Crystal	Symmetry	System	Method	Lowest ω_opt(Γ) (< 0 if imaginary) [cm-1]
Hf2Sn	I4/mmm	-	HSE	143.8
SnTi2O	Cmmm	-	r²SCAN	96.74
Pd2Tl3	P-3m1	-	HSE12s	60.31
Ag2Cu2TiTe4	I-42m	+1.5% isotropic strain within the (001) plane	PET-MAD-S 1.6 (machine-learned potential)	45.57